Calculated properties

formula & functional & result \\
\hline
(dimethylamino)trimethylgermane at 120 °C & our DFT code (PBE-D3) & E$_{saddle}$ (oxide) 0.00 eV; reaction energy (oxide surface) -0.55 eV; base-10 logarithm of the selectivity for oxide 9.60 \\
[(CH3)3C]2Si(CH3)OCH3 at a process temperature of 350 °C & our DFT code (PBE-D3) & E$_{saddle}$ (oxide) 1.02 eV; reaction energy (oxide surface) -0.35 eV; log10(coated area/total area) for the slower surface -3.49 \\
trimethylsilyl compound Me3Si–N(CC(F)(F)F)CC(F)(F)F at 220 °C & B3LYP-D3(BJ) & E$_{saddle}$ (oxide) 0.88 eV; reaction energy (oxide surface) -0.76 eV \\
SnMe(NMe2)2(N1CCC1), 200 °C & B3LYP-D3(BJ) & E$_{saddle}$ (oxide) -0.63 eV; reaction energy (oxide surface) -0.78 eV \\
SiMe(iPr)(NMe2)2, 240 °C & B3LYP-D3(BJ) & E$_{saddle}$ (oxide) 0.32 eV; reaction energy (oxide surface) -0.86 eV \\
GeEt3(NMe2), 250 °C & our DFT code (PBE-D3) & E$_{saddle}$ (oxide) 0.06 eV; reaction energy (oxide surface) -0.62 eV; base-10 logarithm of the selectivity for oxide 7.64; log10(coated area/total area) for the slower surface -7.16 \\
dimethyl(methylsulfanyl)borane (450 °C) & PySCF (B3LYP, small basis) & E$_{saddle}$ (oxide) 0.59 eV; reaction energy (oxide surface) -0.46 eV; log10 of the precursor exposure needed to coat the hole, in Pa·s 6.84 \\
chlorodimethylborane at 100 °C & PySCF (B3LYP, small basis) & E$_{saddle}$ (oxide) 0.42 eV; reaction energy (oxide surface) -0.28 eV; base-10 logarithm of the selectivity for oxide -2.99 \\
GeMe2(NMe2)2, 150 °C & PySCF (B3LYP, small basis) & E$_{saddle}$ (oxide) 0.13 eV; reaction energy (oxide surface) -0.63 eV; base-10 logarithm of the selectivity for oxide 13.5; log10 of the precursor exposure needed to coat the hole, in Pa·s 4.86 \\
BCl$_{3}$ (120 °C) & PySCF (B3LYP, small basis) & E$_{saddle}$ (oxide) 0.41 eV; reaction energy (oxide surface) -0.56 eV; base-10 logarithm of the selectivity for oxide -3.48; log10 of the precursor exposure needed to coat the hole, in Pa·s 3.54 \\
TMSDMA at 200 °C & B3LYP-D3(BJ) & E$_{saddle}$ (oxide) 0.30 eV; reaction energy (oxide surface) -0.83 eV \\
SiH$_{2}$Cl$_{2}$ (100 °C) & B3LYP-D3(BJ) & E$_{saddle}$ (oxide) 0.45 eV; reaction energy (oxide surface) -0.41 eV \\
SiCl$_{4}$ (450 °C) & PySCF (B3LYP, small basis) & E$_{saddle}$ (oxide) 0.84 eV; reaction energy (oxide surface) -0.35 eV; base-10 logarithm of the selectivity for oxide -1.55 \\